At the r2SCAN+rVV10 level, AlIrBr2Cl4 (#15) shows a net magnetic moment μ of 0.00 μB per atom.
At the r²SCAN level, AgFeS2 (I-42d) shows a net magnetic moment μ of 0.00 μB per atom.
At the r²SCAN level, the cesium scandium zirconium nitride CsSc3Zr2N6 (#164) shows a net magnetic moment μ of 0.00 μB per atom.
According to r2SCAN+D4, the bismuth selenide BiSe (#63) has a net magnetic moment μ of 0.00 μB per atom.
According to r²SCAN, the tantalum niobium carbide Ta4NbC5 (#87) has a net magnetic moment μ of 0.00 μB per atom.
According to HSE06, GaCr(BO3)2 (#148) (remark: the magnetic order is undecided) has a net magnetic moment μ of 0.30 μB per atom.
At the r²SCAN level, Li2ZnF4 (Cmmm) shows a net magnetic moment μ of 0.00 μB per atom.
According to r²SCAN, MoZn4In8Sn3P16 (#115) (remark: the magnetic order is undecided) has a net magnetic moment μ of 0.06 μB per atom.
At the HSE06 level, CF-type CaAl2O4 shows a net magnetic moment μ of 0.00 μB per atom.
At the r²SCAN level, Zn2Sn3Ta2O13 (P-1) shows a net magnetic moment μ of 0.00 μB per atom.
According to r2SCAN+rVV10, Zr2O3Te (#14) has a net magnetic moment μ of 0.00 μB per atom.
At the r²SCAN level, Sn3GeO8 (#14) shows a net magnetic moment μ of 0.00 μB per atom.
At the r2SCAN+rVV10 level, Al2AsSCl (#25) shows a net magnetic moment μ of 0.00 μB per atom.
At the r2SCAN0 level, Ba7Ca16BeBr48 (P31m) shows a net magnetic moment μ of 0.00 μB per atom.
According to r²SCAN, Ba7PbO8 (R3m) has a net magnetic moment μ of 0.00 μB per atom.
At the r²SCAN level, HfFeSb (F-43m) shows a net magnetic moment μ of 0.33 μB per atom.